| formula | space group | case | functional | result |
|---|---|---|---|---|
| CoGa₄Al | I4/mcm, #140 | neutral Al on the Ga site (Al_Ga), 24-atom cell | LDA | density of states within about 0.4 eV of the Fermi level 0.389 states/eV per atom |
| AgCuSb | P4/nmm | (100) surface, 12.5 Å film | r2SCAN+SOC | work function 4.7 eV |
| Pd5Sn7 | I4mm | As substituting for Sn (site 2 of 3), 1 in 21 | r2SCAN+D3(BJ) | density of states within about 0.4 eV of the Fermi level 0.368 states/eV per atom |
| MgHfNi₄ | F4̄3m, #216 | neutral Ni on the Mg site (Ni_Mg), 24-atom cell | mBEEF | density of states within about 0.4 eV of the Fermi level 0.718 states/eV per atom |